DFT results

PBE run on monoclinic ZrO2 (001), 10.6 Å slab finished: γ_surf = 1.22 J/m² [experiment: ZrO2 (monoclinic, P21/c): mean surface energy = 2.9 J/m² (surface enthalpy, hydrated surface, averaged over facets, calorimetry on nanoparticles)]